{"compound": "cubic MgCdIn₄O₈ (magnesium cadmium indium oxide)", "space_group": "F-43m, #216", "method": "GGA-PBE", "formation energy referenced to the Fd-3m phases of CdIn₂O₄ and MgIn₂O₄ [meV atom⁻¹]": 7.926}